Computed values

bare Ru(0001), reaction Hf(NMe2)4 → C8H23HfN4* + H* (by C-H scission; Hf(NMe2)4 = tetrakis(dimethylamido)hafnium) at a full inhibitor layer of 1,3-dimethylimidazol-2-ylidene (bound by IMe → C5H7N2* + ½ H2; 3.8 per nm²), less one molecule per cell,, 1.57 nm² cell, gas at 10 Pa | transition-state theory on rev-vdW-DF2//r2SCAN+rVV10 (remark: not checked against measurements; assumes that the H is carried off; with estimated vibrations) | log10 of net reaction events per site per second at 150 °C, disregarding competing reactions: -11.5 | log10 of net reaction events per site per second at 250 °C, disregarding competing reactions: -10.6 | log10 of net reaction events per site per second at 350 °C, disregarding competing reactions: -10.0
bare Mo(110), surface Mo atom (bonded to 10 Mo, and to N of the adsorbate; 0.1 Å above the adsorbate-free surface's top heavy atom; one of 2 alike) beside intact adsorbed imidazole, coverage 0.89 per nm² | RPBE ΔSCF on r2SCAN+rVV10 geometries (remark: its lab check passed, but had no case like this) | Mo 3d5/2 binding energy (referenced to the Fermi level, calibrated to one measured line): 227.81 eV | Mo 3d5/2 chemical shift referenced to the substrate's own Mo 3d5/2 line: -0.08 eV
Σ29 (730)[001] symmetric tilt grain boundary in rock-salt TiN | r2SCAN + Landauer transport (remark: this method missed its lab check on pure metals' clean boundaries; may not be converged) | specific resistance: 1.66 fΩ m² | electron reflection coefficient R (mean): 66.8 % | G/A (Landauer): 0.4019 ×10¹⁵ S/m²
an isolated pair of neutral Si and Sc atoms, lowest electronic state found, spin-unrestricted | scalar-relativistic r2SCAN | ⟨S²⟩ value at R = 1 Å: 0.80 | ⟨S²⟩ value at R = 1.1 Å: 0.76 | ⟨S²⟩ value at R = 1.2 Å: 0.76 | ⟨S²⟩ value at R = 1.3 Å: 0.75 | ⟨S²⟩ value at R = 1.4 Å: 0.75 | ⟨S²⟩ value at R = 1.5 Å: 0.75
a-InGaZnO₄ (cooling rate 270 K/ps), O atom (bonded to 1 In, 1 Ga and 1 Zn; 3.28 Å from the defect) at an O vacancy holding two H (charge 0; as two H on metals; the missing O was bonded to 3 Zn; nearest metals Zn at 1.6 Å, Zn at 2.1 Å, Zn at 2.3 Å, Zn at 3.1 Å and In at 3.7 Å) | HSE06 on r2SCAN geometries (remark: such values missed their lab check; a learned potential made the glass) | ¹⁷O C_Q: 5.38 MHz
Nb₃Si₂ (P4/mbm, no. 127) | r2SCAN+rVV10//rev-vdW-DF2 | harmonic formation enthalpy at 298 K: -0.719 eV/atom
the gas-phase reaction SiH3Br → SiHBr + H2 | PBE0-D3(BJ) (remark: not checked against measurements) | molar reaction enthalpy at 298 K: 201.3 kJ mol⁻¹ | ΔrS(298 K, 1 bar): 131 J/(mol K)
clean Co(0001), tricarbonyl(trimethylenemethane)ruthenium adsorbed on a full inhibitor layer of butanethiol (bound by BuSH → C4H9S* + ½ H2; 6.1 per nm²), less one molecule per cell,, 1.47 nm² cell | r2SCAN+rVV10 | nearest-neighbor distance from the molecule's O to inhibitor C: 2.97 angstrom | height of the precursor's Ru relative to the undisturbed layer's topmost non-H atom: 2.3 angstrom | net Bader charge on the adsorbed molecule: -0.01 e
V(NMe2)4 adsorbed on bare Cu(111), coverage 1.14 per nm², intact | r2SCAN+rVV10 (remark: this method missed its lab check) | binding energy to the surface (negative if bound): -1.12 eV
OH-terminated amorphous Al₂O₃ (7.2 OH nm⁻²), reaction O-H* + MoO2Cl2 → O-MoO2Cl* + HCl at a full inhibitor layer of iodoethane (bound by EtI + H* → C2H5* + HI; 4.5 per nm²), less one molecule per cell,, 1.11 nm² cell, gas at 10 Pa | transition-state theory on HSE06-D3(BJ)//r2SCAN+rVV10 (remark: not checked against measurements; one patch of a glass that a learned potential made; the slab has a lower form; with estimated vibrations) | Arrhenius activation energy at 400 °C, relative to the adsorbed state: 0.78 eV | base-10 logarithm of the unimolecular rate constant from the adsorbed state in s⁻¹ at 400 °C: 7.2 | log10(k_rev/s⁻¹) at 400 °C: 9.1 | decadic logarithm of the reaction probability per incident molecule at 400 °C: -1.7
exchange reaction Zn(CH₃)₂(g) + Si₂H₆(g) → ZnH(CH₃)(g) + CH₃SiH₂SiH₃(g) | transition-state theory with Eckart tunneling on CCSD(T)//ωB97X-D3(BJ) (remark: not checked against measurements; its basis overbinds saddles with such heavy atoms, so the barrier is probably too low) | log10 of the bimolecular rate constant in cm³/(molecule·s) at 100 °C (high-pressure limit): -33.6 | log10 of the bimolecular rate constant in cm³/(molecule·s) at 200 °C (high-pressure limit): -29.4 | log10 of the bimolecular rate constant in cm³/(molecule·s) at 300 °C (high-pressure limit): -26.7 | log10 of the bimolecular rate constant in cm³/(molecule·s) at 400 °C (high-pressure limit): -24.8
hydroxylated monoclinic ZrO₂ (1̄11) surface with a bridging OH density of 4.5 nm⁻², reaction O-H* + HfCp2Me2 → O-Hf(C5H5)2Me* + CH4 (HfCp2Me2 = bis(cyclopentadienyl)dimethylhafnium), 1.33 nm² cell | r2SCAN+rVV10 (remark: not checked against measurements) | adsorbed-product state energy with respect to the isolated reactants: -2.66 eV | ΔEr for non-interacting reactants going to non-interacting products: -2.59 eV | desorption energy of the gaseous by-product: 0.07 eV
amorphous InGaZnO_x (In/Ga/Zn molar ratio 2/1/1), Zn atom (neighbours O at 1.98, 2.00, 2.11, 2.14 and 2.24 Å; nearest metal Ga at 2.85 Å; 2.56 Å from the defect) at interstitial H (charge +1; as a hydroxyl; nearest metals Ga at 2.4 Å, In at 2.5 Å, Zn at 2.6 Å, In at 2.6 Å and Zn at 3.0 Å) | HSE06 on r2SCAN geometries (remark: such values missed their lab check; a learned potential made the glass) | nuclear quadrupole coupling constant C_Q of ⁶⁷Zn: -9.1 MHz | asymmetry parameter η of the electric field gradient tensor: 0.63
adsorbate-free Si(001)-(2×1) strained biaxially by −1.5% in the surface plane, reaction AsH3(g) → AsH2* + H* (dissociative adsorption) at the two atoms of one dimer (bare Si and bare Si), 2.29 nm² cell | HSE06-D3(BJ)//r2SCAN+rVV10 (remark: not checked against measurements) | adsorption energy before reaction (negative if bound): -1.23 eV | energy of reaction, from isolated reactants to product: -2.58 eV
Ca-doped monoclinic ZrO₂ (P21/c) with 3.12% of cation sites doped, charge-compensating O vacancies on 1.56% of O sites and uncompensated O vacancies on a further 1.56%, stress-free, one quasi-random Zr31CaO62 cell | GGA-PBEsol (remark: not checked against measurements) | computed band gap (counting any defect levels): 1.5 eV
amorphous InGaZnO_x (In/Ga/Zn molar ratio 1/1/4), O atom (bonded to 1 In, 1 Ga and 1 Zn; 2.92 Å from the defect) at interstitial H (charge +1; as a hydroxyl; nearest metals Ga at 2.5 Å, Zn at 2.5 Å, Zn at 2.5 Å, Zn at 2.6 Å and Zn at 2.9 Å) | HSE06 on r2SCAN geometries (remark: such values missed their lab check; a learned potential made the glass) | ¹⁷O C_Q: -4.15 MHz
ordered Ge₀.₂₅Si₀.₇₅ (P4̄m2, no. 115), Ta_Si defect, an ordered alloy, on the 2g site with 2 Si + 2 Ge neighbours at a mean 2.38 Å | HSE (remark: this method missed its lab check) | maximum stable charge state, q_max: 1 e | minimum stable charge q_min: -1 e
gaseous ZrCl(NH2), name: amidochlorozirconium | ωB97M-V//ωB97X-D3(BJ) (remark: the singlet is spin-contaminated, so the true gap may differ much; a ground state's spin is unsure) | singlet–triplet electronic energy gap (ES − ET): 0.02 eV
removal of residual Cl from SiO₂ via Si–Cl cleavage by OH⁻(aq) in the cluster model Si(OSiH₃)(OH)₂-Cl, 3 further explicit waters, etchant at 1 mol/L, direct path with no adduct | B3LYP-D4/C-PCM (remark: this method missed its lab check) | increase in Gibbs energy at 25 °C across the pair of points setting the barrier in ωB97M-V: 59.2 kJ mol⁻¹
the gas-phase ion-pair formation e⁻ + Te(SiH3)Cl → Te(SiH3)⁺ + Cl⁻ + e⁻ | B2GP-PLYP-D3(BJ)//ωB97X-D3(BJ) (remark: not checked against measurements) | thermochemical threshold at 0 K: 7.40 eV
an isolated pair of neutral Mn and Br atoms, lowest electronic state found, relative to the separate atoms | scalar-relativistic r2SCAN (remark: not checked against measurements) | energy relative to the separated atoms at R = 0.6 Å: 806.9 eV | energy relative to the separated atoms at R = 0.7 Å: 483.0 eV | energy relative to the separated atoms at R = 0.8 Å: 293.4 eV | energy relative to the separated atoms at R = 0.9 Å: 179.3 eV | energy relative to the separated atoms at R = 1 Å: 111.0 eV | energy relative to the separated atoms at R = 1.1 Å: 70.56 eV
ABC-type thermal ALD of IrSi (A = Ir(CH₂CHCH₂)₃, B = SiH₄, C = H₂) on Si-terminated IrSi(011) (cell axes b < a < c), doses: 10 Pa for 2 s then 100 Pa for 10 s then 100 Pa for 10 s, with 5 s purges | a mean-field microkinetic model on rev-vdW-DF2 (worse than guessing on published processes) (remark: this model missed its lab check; growth from the precursor alone may be false; the model has no sink for the precursor's carbon, so any that stays limits growth; unlimited, CVD-like growth from an endless supply of gas, off the film's composition, with solid C favoured) | net Ir GPC at 200 °C: 0.15 atoms/nm² | net Si GPC at 200 °C: 0.26 atoms/nm² | net Ir GPC at 300 °C: 8.6 atoms/nm² | net Si GPC at 300 °C: 14 atoms/nm² | net Ir GPC at 400 °C: 430 atoms/nm² | net Si GPC at 400 °C: 710 atoms/nm²
monoclinic HfO₂ (P2₁/c, no. 14), (Si_Hf–V_Hf) defect complex, charge -3, spin 1/2, about C1 symmetry, nucleus: O with 2 Hf at 2.11 to 2.21 Å, with the most spin | DD-PBE0 on HSE06 geometries | a_iso(¹⁷O): -40.5 MHz | ¹⁷O dipolar hyperfine coupling T (A∥ = a_iso + 2T): -129 MHz | CQ(¹⁷O): -15.2 MHz | net unpaired spin inside the atomic Voronoi polyhedron: 0.881 electrons
pseudomorphic Rh/Pd(110), 3 monolayers | r2SCAN+rVV10 (remark: the slab's magnetism may be an artefact) | E_vac − EF: 4.65 eV | d_min(first layer–Pd_sub): 2.71 angstrom | q_Bader per atom (first layer): 0.07 e | absolute Hirshfeld spin moment per atom of the top layer: 1.02 Bohr magnetons | top-layer d-band centroid relative to the Fermi energy: -1.87 eV
the gas-phase reaction Sn(tBu)(NMe2)3 + HF → SnF(NMe2)3 + isobutane | transition-state theory on r2SCAN-D4//PBE0-D3(BJ) (remark: not checked against measurements; the barrier from the reactants' complex may be much higher) | log10 of the rate per molecule in s⁻¹ at a co-reactant partial pressure of 100 Pa and 200 °C: -6.4 | log10 of the rate per molecule in s⁻¹ at a co-reactant partial pressure of 100 Pa and 300 °C: -4.9 | log10 of the rate per molecule in s⁻¹ at a co-reactant partial pressure of 100 Pa and 400 °C: -3.8
PdTiSi (Pnma, no. 62), r2SCAN structure, axes b < a < c | GGA-PBEsol | areal ballistic conductance for transport normal to the (001) plane: 0.0754 ×10¹⁵ S/m² | areal ballistic conductance for transport normal to the (100) plane: 0.0736 ×10¹⁵ S/m² | areal ballistic conductance for transport normal to the (010) plane: 0.0808 ×10¹⁵ S/m² | areal ballistic conductance for transport normal to the (110) plane: 0.0814 ×10¹⁵ S/m² | areal ballistic conductance for transport normal to the (101) plane: 0.0721 ×10¹⁵ S/m² | areal ballistic conductance for transport normal to the (011) plane: 0.0804 ×10¹⁵ S/m²
rs-GaN with 4.17 cation% B, stress-free, one quasi-random Ga46B2N48 cell | r2SCAN+rVV10 | cell volume normalised by the number of cation sites: 18.81 Å^3
W in place of Ti at the 180° domain wall on (100) in tetragonal BaTiO3, with a and b clamped to SrTiO3, charge +2, defect at (0.5, 0.5, 0.5) of the non-polar parent's cell, one defect per 65 Å² of wall | LDA on r2SCAN+rVV10 geometries (remark: not checked against measurements; uncorrected for its images' field, which can attract the wall) | trapping energy of the defect at the domain wall, positive if attractive: 0.002 eV | absolute difference in defect energy between the two domains: 0.000 eV
TiCl₄ adsorbed on diamond(100)-(2×1) with one H on each dimer atom, coverage 0.99 per nm², intact | r2SCAN+rVV10 (remark: the gap nearly closes, so it's sensitive to the cell and method) | net Bader charge of the adsorbate: -0.02 e | shift in the local vacuum level above the surface upon adsorption: 0.09 eV
isolated In atom on suspended pristine bilayer SiO₂ (hexagonal) | RPBE on r2SCAN+rVV10 geometries (remark: the same calculation in r2SCAN+rVV10 missed its lab check) | binding strength at the deepest site, measured from the isolated atom (positive if bound): -0.16 eV | transition-state energy relative to the isolated atom, for passage through the sheet: 2.41 eV
second intermediate in the aqueous cleavage of the Si-H bond of Si-H on the dimer of a nine-atom cage cut from Si(100) and capped with H (a cluster model of silicon) by OH⁻, 3 further explicit waters, etchant at 1 mol/L, associative path; at this point: with the bond broken and a new group on the center | ωB97M-V/SMD//B3LYP-D4 | IAO-derived charge of the silicon center: 0.56 e | leaving-hydrogen IAO charge: -0.49 e | Si-O Wiberg bond order (new bond): 0.80
surface-bound Al(C₂H₅)₂F on aluminum-terminated Al₃Ti(110) | detailed balance with unit sticking on optB88-vdW//rev-vdW-DF2 (remark: the same calculation in rev-vdW-DF2 missed its lab check on binding energies; some starts fell apart, so it may be short-lived) | log10 of the desorption rate constant in s⁻¹ at 200 °C: 3.4 | log10 of the desorption rate constant in s⁻¹ at 300 °C: 5.9 | log10 of the desorption rate constant in s⁻¹ at 400 °C: 7.6